Simulation summary

r2SCAN+rVV10 predicts that NdCsSe2 (R-3m) has a volume of 34.2 Å³ per atom.
r2SCAN meta-GGA gives a BeRuTi2(101) slab (P4/mmm) a work function of 3.95 eV.
r2SCAN meta-GGA predicts that Ru5WSc2B2 (P4/mbm) has a formation energy of -0.57 eV per atom.
r2SCAN+U predicts that W12CrY11O48 (P2/m) (remark: the magnetic order is undecided) has a net magnetic moment of 0.21 μB per atom.
r2SCAN meta-GGA gives a GaInTeO6(10-11) slab (P321) (remark: may be polar) a surface energy of 1.62 J/m².
r2SCAN meta-GGA gives LiBaLaTeO6 (R3) a calculated band gap of 4.07 eV.
r2SCAN+rVV10 predicts that a Nb3TeS3(10-10) slab (P63/m) has a surface energy of 0.69 J/m².
r2SCAN meta-GGA gives Mo3Ta2Mg2Si2N10 (C2/m) a density of 7.64 g/cm³, an energy above competing phases of 99 meV/atom, a cohesive energy of 5.96 eV/atom and a states at Fermi level of 0.13 per eV per atom.
r2SCAN+U gives RbMoO(PO4)Cl (P4/nmm) a net magnetic moment of 0.00 μB per atom.
r2SCAN meta-GGA predicts that WNb11RhBi3O36 (P1) has a volume of 13.0 Å³ per atom.
HSE06 hybrid DFT predicts that CuBa2 (P63/mmc) has a calculated band gap of 0.00 eV.
r2SCAN+rVV10 gives Ag3SF (P1) a net magnetic moment of 0.00 μB per atom.
r2SCAN meta-GGA predicts that the (013) surface of Pd4SnSb3 (Imm2) has a surface energy of 0.88 J/m².
r2SCAN meta-GGA predicts that a Cd4NiTi4(001) slab (I4/mmm) has a surface energy of 0.91 J/m².
r2SCAN+rVV10 predicts that BeZn2CdTe4 (P-42m) has a formation energy of -0.48 eV per atom.
r2SCAN+rVV10 gives a Zn6As3Br2Cl(021) slab (Pbam) a surface energy of 0.41 J/m².
r2SCAN+rVV10, against HSE06's band edges predicts that antisite Mg on the In sublattice (Mg_In) in In3Sc5Mg4S16 (P2) has a defect's donor level, below the conduction-band bottom of 2.31 eV, a defect's acceptor level, above the valence-band top of 0.63 eV and a defect's deepest level, from the nearer band edge of 0.63 eV.
r2SCAN meta-GGA gives Ga5IrHf (P4/mmm) a volume of 16.9 Å³ per atom.
a fit to the RPA's screening (on r2SCAN's bands) predicts that Sn2Hg3Ag4Se9 (P1) has an inverse range of the screening of 1.19 Å⁻¹.
r2SCAN meta-GGA gives BaRu2P2 (I4/mmm) a net magnetic moment of 0.00 μB per atom.
r2SCAN+rVV10, harmonic gives Sc2GeSe4 (Fd-3m) a lowest optical phonon at Γ (negative if imaginary) by r2SCAN of 70 cm⁻¹, a highest phonon at Γ without the LO shift by r2SCAN of 285 cm⁻¹, a lowest phonon among the waves that double the cell (negative if imaginary) by r2SCAN of -13 cm⁻¹, a most imaginary phonon (negative, or 0 if there is none) by r2SCAN of -13 cm⁻¹ and a top of the phonon spectrum by r2SCAN of 285 cm⁻¹.
r2SCAN+rVV10 predicts that MoSi7Se8S8 (P1) has a density of 3.22 g/cm³, an energy above competing phases of 103 meV/atom and a cohesive energy of 4.13 eV/atom.
r2SCAN meta-GGA gives Mo3Ce2O12 (C2/c) a formation energy of -2.70 eV per atom.
r2SCAN+rVV10 predicts that ZnAu2SnTe4 (I-42m) has a density of 7.27 g/cm³, an energy above competing phases of 96 meV/atom, a cohesive energy of 2.97 eV/atom and a states at Fermi level of 0.10 per eV per atom.